Calculated properties

We ran HSE06 + Boltzmann transport with a constant mean free path on La2Rh2In in P4/mbm (r2SCAN structure) (remark: not checked against measurements) and found that its orbital contribution to the transverse MR ratio (3-axis avg., B·λ = 100 T·nm) is 2.9 %, its orbital contribution to the transverse MR ratio (3-axis avg., B·λ = 1000 T·nm) is 74 %, its longitudinal orbital magnetoresistance Δρ/ρ at Bℓ = 100 T nm, averaged over three axes is 1.1 % and its longitudinal orbital magnetoresistance Δρ/ρ at Bℓ = 1000 T nm, averaged over three axes is 20 %. When 1T-hafnium ditelluride (relaxed using the r2SCAN functional) is calculated with r²SCAN + Boltzmann transport with a constant mean free path (remark: not checked against measurements; without dispersion, so weakly bound layers or chains may lie too far apart; its Fermi surface is small, so slight doping could change this greatly; it has a gap, or nearly one, in some functional, so may be no metal; the lattice has imaginary phonons at 295 K in one or more functionals), the orbital contribution to the transverse MR ratio (3-axis avg., B·λ = 100 T·nm) is 5.6 %, the orbital contribution to the transverse MR ratio (3-axis avg., B·λ = 1000 T·nm) is 220 %, the longitudinal orbital magnetoresistance Δρ/ρ at Bℓ = 100 T nm, averaged over three axes is 1.4 % and the longitudinal orbital magnetoresistance Δρ/ρ at Bℓ = 1000 T nm, averaged over three axes is 21 %. When MnP-type RhSb (crystal structure from r2SCAN, cell edges b, a, c in order of increasing length) is calculated with r²SCAN with spin–orbit coupling + Boltzmann transport with a constant mean free path (remark: not checked against measurements), the orbital contribution to the transverse MR ratio (3-axis avg., B·λ = 100 T·nm) is 1.9 %, the orbital contribution to the transverse MR ratio (3-axis avg., B·λ = 1000 T·nm) is 43 %, the longitudinal orbital magnetoresistance Δρ/ρ at Bℓ = 100 T nm, averaged over three axes is 0.48 % and the longitudinal orbital magnetoresistance Δρ/ρ at Bℓ = 1000 T nm, averaged over three axes is 9.4 %. When A15 Mo3Pt (relaxed using the r2SCAN functional) is calculated with LAK + Boltzmann transport with a constant mean free path (remark: not checked against measurements; the lattice has imaginary phonons at 295 K in one or more functionals), the orbital contribution to the transverse MR ratio (3-axis avg., B·λ = 100 T·nm) is 4.2 %, the orbital contribution to the transverse MR ratio (3-axis avg., B·λ = 1000 T·nm) is 69 %, the longitudinal orbital magnetoresistance Δρ/ρ at Bℓ = 100 T nm, averaged over three axes is 1.6 % and the longitudinal orbital magnetoresistance Δρ/ρ at Bℓ = 1000 T nm, averaged over three axes is 21 %. We ran LAK + Boltzmann transport with a constant mean free path on MoB in I41/amd (r2SCAN structure) (remark: not checked against measurements) and found that its orbital contribution to the transverse MR ratio (3-axis avg., B·λ = 100 T·nm) is 1.2 %, its orbital contribution to the transverse MR ratio (3-axis avg., B·λ = 1000 T·nm) is 37 %, its longitudinal orbital magnetoresistance Δρ/ρ at Bℓ = 100 T nm, averaged over three axes is 0.60 % and its longitudinal orbital magnetoresistance Δρ/ρ at Bℓ = 1000 T nm, averaged over three axes is 17 %. When D022 Al3Hf in I4/mmm (r2SCAN structure) is calculated with r²SCAN with spin–orbit coupling + Boltzmann transport with a constant mean free path (remark: not checked against measurements), the orbital contribution to the transverse MR ratio (3-axis avg., B·λ = 100 T·nm) is 0.53 %, the orbital contribution to the transverse MR ratio (3-axis avg., B·λ = 1000 T·nm) is 23 %, the longitudinal orbital magnetoresistance Δρ/ρ at Bℓ = 100 T nm, averaged over three axes is 0.20 % and the longitudinal orbital magnetoresistance Δρ/ρ at Bℓ = 1000 T nm, averaged over three axes is 8.6 %. We ran PBEsol + Boltzmann transport with a constant mean free path on BaCdGe in P63/mmc (relaxed using the r2SCAN functional) (remark: not checked against measurements) and found that its orbital contribution to the transverse MR ratio (3-axis avg., B·λ = 100 T·nm) is 2.1 %, its orbital contribution to the transverse MR ratio (3-axis avg., B·λ = 1000 T·nm) is 100 %, its longitudinal orbital magnetoresistance Δρ/ρ at Bℓ = 100 T nm, averaged over three axes is 0.13 % and its longitudinal orbital magnetoresistance Δρ/ρ at Bℓ = 1000 T nm, averaged over three axes is 2.7 %. When antiperovskite Y3InC (relaxed using the r2SCAN functional) is calculated with r²SCAN + Boltzmann transport with a constant mean free path (remark: not checked against measurements; its Fermi surface is small, so slight doping could change this greatly), the orbital contribution to the transverse MR ratio (3-axis avg., B·λ = 100 T·nm) is 7.0 %, the orbital contribution to the transverse MR ratio (3-axis avg., B·λ = 1000 T·nm) is 230 %, the longitudinal orbital magnetoresistance Δρ/ρ at Bℓ = 100 T nm, averaged over three axes is 1.5 % and the longitudinal orbital magnetoresistance Δρ/ρ at Bℓ = 1000 T nm, averaged over three axes is 12 %. We ran PBEsol + Boltzmann transport with a constant mean free path on Zr5Al4 in P63/mcm (relaxed using the r2SCAN functional) (remark: not checked against measurements) and found that its orbital contribution to the transverse MR ratio (3-axis avg., B·λ = 100 T·nm) is 3.4 %, its orbital contribution to the transverse MR ratio (3-axis avg., B·λ = 1000 T·nm) is 52 %, its longitudinal orbital magnetoresistance Δρ/ρ at Bℓ = 100 T nm, averaged over three axes is 1.5 % and its longitudinal orbital magnetoresistance Δρ/ρ at Bℓ = 1000 T nm, averaged over three axes is 19 %. We ran r²SCAN + Boltzmann transport with a constant mean free path on Rb2Hg7 in P-3m1 (r2SCAN structure) (remark: not checked against measurements) and found that its orbital contribution to the transverse MR ratio (3-axis avg., B·λ = 100 T·nm) is 2.9 %, its orbital contribution to the transverse MR ratio (3-axis avg., B·λ = 1000 T·nm) is 69 %, its longitudinal orbital magnetoresistance Δρ/ρ at Bℓ = 100 T nm, averaged over three axes is 1.2 % and its longitudinal orbital magnetoresistance Δρ/ρ at Bℓ = 1000 T nm, averaged over three axes is 22 %. When CaGa2Al2 in I4/mmm (relaxed using the r2SCAN functional) is calculated with r²SCAN + Boltzmann transport with a constant mean free path (remark: not checked against measurements), the orbital contribution to the transverse MR ratio (3-axis avg., B·λ = 100 T·nm) is 4.0 %, the orbital contribution to the transverse MR ratio (3-axis avg., B·λ = 1000 T·nm) is 71 %, the longitudinal orbital magnetoresistance Δρ/ρ at Bℓ = 100 T nm, averaged over three axes is 2.1 % and the longitudinal orbital magnetoresistance Δρ/ρ at Bℓ = 1000 T nm, averaged over three axes is 23 %. When MnP-type tungsten phosphide (crystal structure from r2SCAN, cell edges b, a, c in order of increasing length) is calculated with HSE06 + Boltzmann transport with a constant mean free path (remark: not checked against measurements), the orbital contribution to the transverse MR ratio (3-axis avg., B·λ = 100 T·nm) is 0.91 %, the orbital contribution to the transverse MR ratio (3-axis avg., B·λ = 1000 T·nm) is 28 %, the longitudinal orbital magnetoresistance Δρ/ρ at Bℓ = 100 T nm, averaged over three axes is 0.47 % and the longitudinal orbital magnetoresistance Δρ/ρ at Bℓ = 1000 T nm, averaged over three axes is 9.5 %. When LaRu2Si2 in I4/mmm (relaxed using the r2SCAN functional) is calculated with r²SCAN with spin–orbit coupling + Boltzmann transport with a constant mean free path (remark: not checked against measurements), the orbital contribution to the transverse MR ratio (3-axis avg., B·λ = 100 T·nm) is 0.46 %, the orbital contribution to the transverse MR ratio (3-axis avg., B·λ = 1000 T·nm) is 18 %, the longitudinal orbital magnetoresistance Δρ/ρ at Bℓ = 100 T nm, averaged over three axes is 0.12 % and the longitudinal orbital magnetoresistance Δρ/ρ at Bℓ = 1000 T nm, averaged over three axes is 3.0 %. We ran LAK + Boltzmann transport with a constant mean free path on LiCu2Ge in Fm-3m (relaxed using the r2SCAN functional) (remark: not checked against measurements) and found that its orbital contribution to the transverse MR ratio (3-axis avg., B·λ = 100 T·nm) is 0.66 %, its orbital contribution to the transverse MR ratio (3-axis avg., B·λ = 1000 T·nm) is 20 %, its longitudinal orbital magnetoresistance Δρ/ρ at Bℓ = 100 T nm, averaged over three axes is 0.42 % and its longitudinal orbital magnetoresistance Δρ/ρ at Bℓ = 1000 T nm, averaged over three axes is 14 %. When Sc3RhC4 in Immm (crystal structure from r²SCAN, cell edges a, b, c in order of increasing length) is calculated with r²SCAN with spin–orbit coupling + Boltzmann transport with a constant mean free path (remark: not checked against measurements; the lattice has imaginary phonons at 295 K in one or more functionals), the orbital contribution to the transverse MR ratio (3-axis avg., B·λ = 100 T·nm) is 0.62 %, the orbital contribution to the transverse MR ratio (3-axis avg., B·λ = 1000 T·nm) is 27 %, the longitudinal orbital magnetoresistance Δρ/ρ at Bℓ = 100 T nm, averaged over three axes is 0.14 % and the longitudinal orbital magnetoresistance Δρ/ρ at Bℓ = 1000 T nm, averaged over three axes is 4.1 %. When hafnium indium carbide MAX phase (relaxed using the r2SCAN functional) is calculated with r²SCAN with spin–orbit coupling + Boltzmann transport with a constant mean free path (remark: not checked against measurements), the orbital contribution to the transverse MR ratio (3-axis avg., B·λ = 100 T·nm) is 2.0 %, the orbital contribution to the transverse MR ratio (3-axis avg., B·λ = 1000 T·nm) is 71 %, the longitudinal orbital magnetoresistance Δρ/ρ at Bℓ = 100 T nm, averaged over three axes is 0.27 % and the longitudinal orbital magnetoresistance Δρ/ρ at Bℓ = 1000 T nm, averaged over three axes is 5.2 %. When hexagonal Pd2Ge in P-62m (r2SCAN structure) is calculated with PBEsol + Boltzmann transport with a constant mean free path (remark: not checked against measurements), the orbital contribution to the transverse MR ratio (3-axis avg., B·λ = 100 T·nm) is 2.4 %, the orbital contribution to the transverse MR ratio (3-axis avg., B·λ = 1000 T·nm) is 54 %, the longitudinal orbital magnetoresistance Δρ/ρ at Bℓ = 100 T nm, averaged over three axes is 0.74 % and the longitudinal orbital magnetoresistance Δρ/ρ at Bℓ = 1000 T nm, averaged over three axes is 13 %. When LaCuSi in P63/mmc (relaxed using the r2SCAN functional) is calculated with HSE06 + Boltzmann transport with a constant mean free path (remark: not checked against measurements), the orbital contribution to the transverse MR ratio (3-axis avg., B·λ = 100 T·nm) is 1.8 %, the orbital contribution to the transverse MR ratio (3-axis avg., B·λ = 1000 T·nm) is 73 %, the longitudinal orbital magnetoresistance Δρ/ρ at Bℓ = 100 T nm, averaged over three axes is 0.38 % and the longitudinal orbital magnetoresistance Δρ/ρ at Bℓ = 1000 T nm, averaged over three axes is 6.5 %. We ran LAK + Boltzmann transport with a constant mean free path on naldrettite (Pd2Sb) (r2SCAN-optimized geometry with lattice parameters a < c < b) (remark: not checked against measurements) and found that its orbital contribution to the transverse MR ratio (3-axis avg., B·λ = 100 T·nm) is 2.7 %, its orbital contribution to the transverse MR ratio (3-axis avg., B·λ = 1000 T·nm) is 92 %, its longitudinal orbital magnetoresistance Δρ/ρ at Bℓ = 100 T nm, averaged over three axes is 1.1 % and its longitudinal orbital magnetoresistance Δρ/ρ at Bℓ = 1000 T nm, averaged over three axes is 20 %. When ZrIn3 in I4/mmm (r2SCAN structure) is calculated with r²SCAN with spin–orbit coupling + Boltzmann transport with a constant mean free path (remark: not checked against measurements), the orbital contribution to the transverse MR ratio (3-axis avg., B·λ = 100 T·nm) is 1.4 %, the orbital contribution to the transverse MR ratio (3-axis avg., B·λ = 1000 T·nm) is 47 %, the longitudinal orbital magnetoresistance Δρ/ρ at Bℓ = 100 T nm, averaged over three axes is 0.90 % and the longitudinal orbital magnetoresistance Δρ/ρ at Bℓ = 1000 T nm, averaged over three axes is 26 %. When Au3Cd5 in I4/mcm (relaxed using the r2SCAN functional) is calculated with r²SCAN + Boltzmann transport with a constant mean free path (remark: not checked against measurements), the orbital contribution to the transverse MR ratio (3-axis avg., B·λ = 100 T·nm) is 4.2 %, the orbital contribution to the transverse MR ratio (3-axis avg., B·λ = 1000 T·nm) is 70 %, the longitudinal orbital magnetoresistance Δρ/ρ at Bℓ = 100 T nm, averaged over three axes is 2.9 % and the longitudinal orbital magnetoresistance Δρ/ρ at Bℓ = 1000 T nm, averaged over three axes is 39 %. We ran r²SCAN with spin–orbit coupling + Boltzmann transport with a constant mean free path on niobium metal in Im-3m (relaxed using the r2SCAN functional) (remark: not checked against measurements) and found that its orbital contribution to the transverse MR ratio (3-axis avg., B·λ = 100 T·nm) is 0.17 %, its orbital contribution to the transverse MR ratio (3-axis avg., B·λ = 1000 T·nm) is 9.2 %, its longitudinal orbital magnetoresistance Δρ/ρ at Bℓ = 100 T nm, averaged over three axes is 0.079 % and its longitudinal orbital magnetoresistance Δρ/ρ at Bℓ = 1000 T nm, averaged over three axes is 2.9 %. We ran LAK + Boltzmann transport with a constant mean free path on La3Ni4Ga2 in C2/m (crystal structure from r²SCAN, cell edges b, c, a in order of increasing length) (remark: not checked against measurements) and found that its orbital contribution to the transverse MR ratio (3-axis avg., B·λ = 100 T·nm) is 3.1 %, its orbital contribution to the transverse MR ratio (3-axis avg., B·λ = 1000 T·nm) is 72 %, its longitudinal orbital magnetoresistance Δρ/ρ at Bℓ = 100 T nm, averaged over three axes is 1.6 % and its longitudinal orbital magnetoresistance Δρ/ρ at Bℓ = 1000 T nm, averaged over three axes is 28 %. When β-magnesium silver antimonide in P4/nmm (relaxed using the r2SCAN functional) is calculated with LAK + Boltzmann transport with a constant mean free path (remark: not checked against measurements), the orbital contribution to the transverse MR ratio (3-axis avg., B·λ = 100 T·nm) is 1.6 %, the orbital contribution to the transverse MR ratio (3-axis avg., B·λ = 1000 T·nm) is 74 %, the longitudinal orbital magnetoresistance Δρ/ρ at Bℓ = 100 T nm, averaged over three axes is 0.22 % and the longitudinal orbital magnetoresistance Δρ/ρ at Bℓ = 1000 T nm, averaged over three axes is 4.1 %. When Ca2MgPd2 in Immm (crystal structure from r²SCAN, cell edges a, b, c in order of increasing length) is calculated with r²SCAN + Boltzmann transport with a constant mean free path (remark: not checked against measurements), the orbital contribution to the transverse MR ratio (3-axis avg., B·λ = 100 T·nm) is 1.4 %, the orbital contribution to the transverse MR ratio (3-axis avg., B·λ = 1000 T·nm) is 33 %, the longitudinal orbital magnetoresistance Δρ/ρ at Bℓ = 100 T nm, averaged over three axes is 0.76 % and the longitudinal orbital magnetoresistance Δρ/ρ at Bℓ = 1000 T nm, averaged over three axes is 15 %. When barium metal in Cmcm (r2SCAN-optimized geometry with lattice parameters a < c < b) is calculated with HSE06 + Boltzmann transport with a constant mean free path (remark: not checked against measurements; the structure isn't fully relaxed; the lattice has imaginary phonons at 295 K in one or more functionals), the orbital contribution to the transverse MR ratio (3-axis avg., B·λ = 100 T·nm) is 2.7 %, the orbital contribution to the transverse MR ratio (3-axis avg., B·λ = 1000 T·nm) is 78 %, the longitudinal orbital magnetoresistance Δρ/ρ at Bℓ = 100 T nm, averaged over three axes is 0.73 % and the longitudinal orbital magnetoresistance Δρ/ρ at Bℓ = 1000 T nm, averaged over three axes is 16 %. When SrPtGe in P213 (relaxed using the r2SCAN functional) is calculated with PBEsol + Boltzmann transport with a constant mean free path (remark: not checked against measurements), the orbital contribution to the transverse MR ratio (3-axis avg., B·λ = 100 T·nm) is 1.0 %, the orbital contribution to the transverse MR ratio (3-axis avg., B·λ = 1000 T·nm) is 44 %, the longitudinal orbital magnetoresistance Δρ/ρ at Bℓ = 100 T nm, averaged over three axes is 0.41 % and the longitudinal orbital magnetoresistance Δρ/ρ at Bℓ = 1000 T nm, averaged over three axes is 7.8 %. We ran HSE06 + Boltzmann transport with a constant mean free path on BaPtSi in P213 (relaxed using the r2SCAN functional) (remark: not checked against measurements) and found that its orbital contribution to the transverse MR ratio (3-axis avg., B·λ = 100 T·nm) is 0.95 %, its orbital contribution to the transverse MR ratio (3-axis avg., B·λ = 1000 T·nm) is 47 %, its longitudinal orbital magnetoresistance Δρ/ρ at Bℓ = 100 T nm, averaged over three axes is 0.51 % and its longitudinal orbital magnetoresistance Δρ/ρ at Bℓ = 1000 T nm, averaged over three axes is 16 %. We ran PBEsol + Boltzmann transport with a constant mean free path on ScIr3B4 in P63/m (relaxed using the r2SCAN functional) (remark: not checked against measurements) and found that its orbital contribution to the transverse MR ratio (3-axis avg., B·λ = 100 T·nm) is 2.8 %, its orbital contribution to the transverse MR ratio (3-axis avg., B·λ = 1000 T·nm) is 94 %, its longitudinal orbital magnetoresistance Δρ/ρ at Bℓ = 100 T nm, averaged over three axes is 0.80 % and its longitudinal orbital magnetoresistance Δρ/ρ at Bℓ = 1000 T nm, averaged over three axes is 13 %. We ran r²SCAN with spin–orbit coupling + Boltzmann transport with a constant mean free path on Mo5Ge3C in P63/mcm (relaxed using the r2SCAN functional) (remark: not checked against measurements) and found that its orbital contribution to the transverse MR ratio (3-axis avg., B·λ = 100 T·nm) is 2.1 %, its orbital contribution to the transverse MR ratio (3-axis avg., B·λ = 1000 T·nm) is 59 %, its longitudinal orbital magnetoresistance Δρ/ρ at Bℓ = 100 T nm, averaged over three axes is 0.90 % and its longitudinal orbital magnetoresistance Δρ/ρ at Bℓ = 1000 T nm, averaged over three axes is 18 %. When LaSn in Cmcm (r2SCAN structure, axes c < a < b) is calculated with HSE06 + Boltzmann transport with a constant mean free path (remark: not checked against measurements), the orbital contribution to the transverse MR ratio (3-axis avg., B·λ = 100 T·nm) is 0.95 %, the orbital contribution to the transverse MR ratio (3-axis avg., B·λ = 1000 T·nm) is 37 %, the longitudinal orbital magnetoresistance Δρ/ρ at Bℓ = 100 T nm, averaged over three axes is 0.53 % and the longitudinal orbital magnetoresistance Δρ/ρ at Bℓ = 1000 T nm, averaged over three axes is 23 %. We ran HSE06 + Boltzmann transport with a constant mean free path on SrPtIn2 in Cmcm (r2SCAN-optimized geometry with lattice parameters a < c < b) (remark: not checked against measurements) and found that its orbital contribution to the transverse MR ratio (3-axis avg., B·λ = 100 T·nm) is 2.0 %, its orbital contribution to the transverse MR ratio (3-axis avg., B·λ = 1000 T·nm) is 48 %, its longitudinal orbital magnetoresistance Δρ/ρ at Bℓ = 100 T nm, averaged over three axes is 0.64 % and its longitudinal orbital magnetoresistance Δρ/ρ at Bℓ = 1000 T nm, averaged over three axes is 15 %.